PBEsol run on V₂B₃ in Cmcm, #63, shear strain of +4.5% between the [001] and [010] directions finished: average DOS within approximately ±0.2 eV of the Fermi level = 0.404 states/eV per atom
r²SCAN run on LiMgAuSn in F4̄3m, #216 finished: average DOS within approximately ±0.2 eV of the Fermi level = 0.144 states/eV per atom
LDA run on WMo₇ in P2/m, #10, (100)-plane biaxial strain: +2.4%, cell clamped out of plane finished: average DOS within approximately ±0.2 eV of the Fermi level = 0.644 states/eV per atom, mean in-plane stress σ_∥ (positive = tensile) = 14.35 GPa
PBE run on FeCoPdNi in Pmmm, #47, under biaxial strain of +3% in the (100) plane finished: average DOS within approximately ±0.2 eV of the Fermi level = 0.670 states/eV per atom, mean carrier speed at the Fermi energy = 3.797 10⁵ m/s, spin polarization P close to the Fermi level = -52.28 %, maximum site-projected spin moment = 2.858 μB
PBE+D3(BJ) run on AgAlTe2 in Amm2, at 2 GPa finished: average DOS within approximately ±0.2 eV of the Fermi level = 0.242 states/eV per atom, mean carrier speed at the Fermi energy = 8.896 10⁵ m/s
PBE run on Pt₂ZnCoO₄ in P2/m, #10, under biaxial strain of -3% in the (100) plane finished: average DOS within approximately ±0.2 eV of the Fermi level = 0.598 states/eV per atom, strain-induced change in total energy = 24.97 meV per atom, mean in-plane stress σ_∥ (positive = tensile) = -11.98 GPa
PBE run on CoNi₂Cu₃Sn₂ in Pm, #6, uniaxial strain ∥ [100]: +3%, transverse dimensions constant finished: average DOS within approximately ±0.2 eV of the Fermi level = 0.620 states/eV per atom
LDA run on WReSe₃Te in P3m1, #156 finished: average DOS within approximately ±0.2 eV of the Fermi level = 0.413 states/eV per atom
LDA run on Ca₂MgPdHg in Imm2, #44 finished: average DOS within approximately ±0.2 eV of the Fermi level = 0.575 states/eV per atom
rVV10 run on LuSnPBr in R3m, #160, uniaxial strain ∥ [0001]: +1.5%, transverse dimensions constant finished: average DOS within approximately ±0.2 eV of the Fermi level = 0.608 states/eV per atom, mean carrier speed at the Fermi energy = 2.326 10⁵ m/s, strain-induced change in total energy = 0.705 meV per atom, σ_uniaxial (tensile > 0) = 0.489 GPa
r²SCAN run on YZnIn in Imma, #74, +3% [010] uniaxial strain finished: average DOS within approximately ±0.2 eV of the Fermi level = 0.663 states/eV per atom
PBE run on VNbS₄ in Cmmm, #65 finished: average DOS within approximately ±0.2 eV of the Fermi level = 0.654 states/eV per atom
PBE run on CuZn₄ in C2/m, #12 finished: average DOS within approximately ±0.2 eV of the Fermi level = 0.179 states/eV per atom
r²SCAN run on SrTl in Pm3̄m, #221, under biaxial strain of +1.2% in the (001) plane finished: average DOS within approximately ±0.2 eV of the Fermi level = 0.528 states/eV per atom, mean carrier speed at the Fermi energy = 8.659 10⁵ m/s, strain-induced change in total energy = 1.837 meV per atom, mean in-plane stress σ_∥ (positive = tensile) = 0.638 GPa
PBE run on W₄Ni₃ in Fmm2, #42 finished: average DOS within approximately ±0.2 eV of the Fermi level = 0.842 states/eV per atom
PBE+SOC run on VTaSi₂ in Pmmm, #47 finished: average DOS within approximately ±0.2 eV of the Fermi level = 0.578 states/eV per atom, mean carrier speed at the Fermi energy = 5.157 10⁵ m/s
PBEsol run on rock-salt InP in Fm-3m finished: average DOS within approximately ±0.2 eV of the Fermi level = 0.519 states/eV per atom, mean carrier speed at the Fermi energy = 7.542 10⁵ m/s, relative energy vs. the wurtzite polymorph = 179.9 meV per atom
PBEsol run on rutile-type iridium dioxide finished: average DOS within approximately ±0.2 eV of the Fermi level = 0.477 states/eV per atom, VRH shear modulus G = 102.6 GPa, Hill Young's modulus E_H = 276.4 GPa, C11 = 332.5 GPa, C12 = 281.8 GPa, C13 = 220.4 GPa
WC run on rock-salt HfC in Fm-3m finished: average DOS within approximately ±0.2 eV of the Fermi level = 0.143 states/eV per atom
PBEsol run on YCd₃ in Fm3̄m, #225 finished: average DOS within approximately ±0.2 eV of the Fermi level = 0.323 states/eV per atom, mean carrier speed at the Fermi energy = 8.371 10⁵ m/s
PBE run on cubic Laves phase yttrium dialuminide, under biaxial strain of -1% in the (001) plane finished: average DOS within approximately ±0.2 eV of the Fermi level = 0.590 states/eV per atom, strain-induced change in total energy = 2.574 meV per atom, mean in-plane stress σ_∥ (positive = tensile) = -2.021 GPa
r2SCAN+rVV10 run on Cu₃GeO₄ in Cm, #8 finished: average DOS within approximately ±0.2 eV of the Fermi level = 0.477 states/eV per atom
WC run on Ti₄CdSnC₂ in P6̄m2, #187 finished: average DOS within approximately ±0.2 eV of the Fermi level = 0.400 states/eV per atom
WC run on MoVTe₄ in P6̄m2, #187 finished: average DOS within approximately ±0.2 eV of the Fermi level = 0.224 states/eV per atom, spin polarization P close to the Fermi level = -32.65 %, maximum site-projected spin moment = 1.077 μB